Mg₂Zn₂Se₃Te in No. 5, in the Cd₂Zn₂Se₃Te lattice by DFT-PBEsol → calculated Eg (direct) 1.598 eV
Ta₃Mn₃Ir₃Al₂Tl in No. 44, (001) in-plane biaxial strain of -2.25% by DFT-HSE06 → calculated Eg (direct) 1.435 eV, strain energy per atom 19.64 meV/atom, mean in-plane stress σ∥ (positive = tensile) -9.685 GPa